Calculated properties

[RPBE//rev-vdW-DF2] elementary step RuO3(OH)* + H* → RuO3* + H2O* on Ru(10-11) (remark: a bond is so stretched that an adsorbate may be little more than its pieces; the saddle is only one stage's, and another may be higher; the barrier may be far too high, as the path may not begin at the reactant's lowest pose; the path may not begin at the reactant's pose; DFT didn't follow the whole path): E_TS − E_IS, with the reactants adsorbed separately as the initial state = 1.19 eV
[optB88-vdW//rev-vdW-DF2] elementary step BH3* + Br* → BH2* + HBr* on Mo(111) (remark: the same calculation in rev-vdW-DF2 missed its lab check; only an estimate, as no saddle converged): E_TS − E_IS, with the reactants adsorbed separately as the initial state = 2.39 eV